Simulation summary

Crystal; Space group; Case; Theory; Harmonic vibrational frequency [cm⁻¹]
HfO2; Pca21; Ta on Hf's site next to interstitial H, charge -1, C1 symmetry, local vibrational mode: the 3rd highest of 3; RPBE at r2SCAN's lattice; 969